{"formula": "gas-phase reaction GaH2(hmds) → GaH + SiMe3(NHSiMe3)", "case": "hmds: bis(trimethylsilyl)amido", "xc": "PBE0-D3(BJ)", "remark": "not checked against measurements", "ΔH‡_298K for a single step [kJ/mol]": 228.7, "one-step activation entropy at 298 K and 1 bar [J/(mol K)]": 5}